Calculated properties

LDA predicts that In4As2NP [Cm] has a highest Gamma-point phonon wavenumber of the calculated cell of 465.1 cm⁻¹ and a ΔE_mix vs. Cm In4N3P and Cm In4As3P of 84.62 meV/atom.
HSE06 predicts that Li2SnPbSe3 (lithium tin lead selenide) [Cm] has a highest Gamma-point phonon wavenumber of the calculated cell of 371.3 cm⁻¹ and a ΔE_mix vs. C2/m Li2Sn2Se3 and C2/m Li2Pb2Se3 of -0.571 meV/atom.